DFT results

rutile MoO2 (P42/mnm, tetragonal) by PBEsol (remark: doubtful: differences from other cells or methods may come from unequal k-meshes, smearings or other settings) => highest spin moment of any atom 1.200 μ_B
Cs2NiF5 (P4/mmm), -3.6% uniaxial strain along [001] by AM05+U => highest spin moment of any atom 2.293 μ_B
rhombohedral RbMoF6 (R-3, rhombohedral) by r2SCAN+rVV10 => highest spin moment of any atom 0.612 μ_B
rhombohedral LiFeSn2O6 (R3, rhombohedral) by r2SCAN (remark: not the ground state) => highest spin moment of any atom 4.061 μ_B
rhombohedral MnSiO3 (R-3, rhombohedral), (0001)-plane biaxial strain: +1.6% by PBEsol+SOC => highest spin moment of any atom 4.384 μ_B, maximum magnitude of the site-projected orbital moment 0.001 μ_B
La2GaNiO6 (R-3) by HSE06 => highest spin moment of any atom 1.221 μ_B
rhombohedral VS2 (R-3m, rhombohedral) by HSE06+D3(BJ) => highest spin moment of any atom 1.137 μ_B
alpha-O (C2/m, monoclinic), under 3 GPa pressure by r2SCAN+SOC => highest spin moment of any atom 0.834 μ_B, maximum magnitude of the site-projected orbital moment 0.001 μ_B